Computed values

We ran PBEsol on Mn diffusion along the coincident-site Rh(111)/Si$_3$N$_4$(0001) heterointerface (β-Si$_3$N$_4$) (near-coincidence 25:3 cell, rotated through 30°, Si$_3$N$_4$ layer under 2% and 2% in-plane strain) (remark: the same calculation in r2SCAN missed its lab check; an idealized interface) and found that its energy of substitutional Mn relative to the lowest-energy Mn configuration there is 0.00 eV, its energy of the Mn–vacancy pair on the Rh lattice sites above the Mn ground-state configuration there is 0.68 eV and its energy of the Mn interstitial/interstitialcy relative to the lowest-energy Mn configuration there is 0.68 eV.